Calculated properties

r2SCAN meta-GGA gives the (011̄8) surface of scandium vanadium molybdenum carbide (Sc₂VMoC₄) (R3̄m, no. 166) a work function of 3.50 eV.
r2SCAN meta-GGA predicts that the (170) surface of scandium molybdenum boride (Sc₂MoB₅) (Cmcm, no. 63) has a work function of 3.80 eV.
r2SCAN meta-GGA predicts that the (021) surface of Cu₄Te₅Se (Pmmn, no. 59) has a work function of 4.82 eV.
r2SCAN meta-GGA predicts that the (100) surface of Re-Ru-Os compound ReRuOs (Ama2, no. 40) has a work function of 4.98 eV.
r2SCAN meta-GGA gives the (010) surface of Y-Tc-Ru compound YTcRu (Cmcm, no. 63) a work function of 3.04 eV.
r2SCAN meta-GGA predicts that the (110) surface of Ca-Cu-Ga compound CaCu₂Ga (Pna2₁, no. 33) has a work function of 2.78 eV.
r2SCAN meta-GGA gives the (11-20) surface of KAg3Au2 (P6/mmm) a work function of 3.59 eV.
r2SCAN meta-GGA gives the (011̄4) surface of sodium strontium nitride (Na₂Sr₂N) (P3̄m1, no. 164) a work function of 2.54 eV.
r2SCAN meta-GGA gives the (101̄0) surface of vanadium aluminum carbide (V₃AlC₂) (P6₃/mmc, no. 194) a work function of 4.26 eV.
r2SCAN meta-GGA predicts that the (001) surface of La4ThPo5 (I4/m) has a work function of 2.61 eV.
r²SCAN+rVV10 gives the (100) surface of Sb5Se8 (F-43m) a work function of 4.79 eV.
r2SCAN meta-GGA predicts that the (310) surface of Li-La-Mg compound LiLaMg₂ (F4̄3m, no. 216) has a work function of 2.91 eV.
GGA-PBEsol gives the (201) surface of scandium aluminum silicide (Sc₂AlSi₂) (P4/mbm, no. 127) a work function of 4.08 eV.
r2SCAN meta-GGA gives the (101̄1) surface of nickel beryllium silicide (Ni₃Be₂Si₂) (R3̄m, no. 166) (treated as non-magnetic) a work function of 4.42 eV.
DFT-LDA predicts that the (311̄) surface of molybdenum carbide (Mo₄C₃) (C2/m, no. 12) has a work function of 4.59 eV.
r2SCAN meta-GGA predicts that the (100) surface of Co-Zn compound CoZn (P4/mmm, no. 123) has a work function of 4.30 eV.
r2SCAN meta-GGA gives the (11-20) surface of MgWMo2N6 (R3m) a work function of 3.61 eV.
r2SCAN meta-GGA predicts that the (116) surface of nickel beryllium silicide (Ni₂Be₆Si) (I4₁/amd, no. 141) (treated as non-magnetic) has a work function of 4.43 eV.
r2SCAN meta-GGA gives the (110) surface of platinum germanide (PtGe₂) (Fm3̄m, no. 225) a work function of 4.65 eV.
r2SCAN meta-GGA gives the (011̄5) surface of Hf₄CN₃ (R3̄m, no. 166) a work function of 3.10 eV.
r2SCAN meta-GGA gives the (212) surface of scandium titanium nitride (Sc₁₂Ti₅N₁₈) (P1̄, no. 2) a work function of 2.81 eV.
r2SCAN meta-GGA gives the (212) surface of Ti-Ni-Pd compound TiNiPd₂ (P4/mmm, no. 123) (treated as non-magnetic) a work function of 4.44 eV.
r2SCAN meta-GGA gives the (010) surface of strontium tin oxide (Sr₇Sn₃O₂) (Cmmm, no. 65) a work function of 3.13 eV.
r2SCAN meta-GGA gives the (02-23) surface of K2H (P-3m1) a work function of 1.98 eV.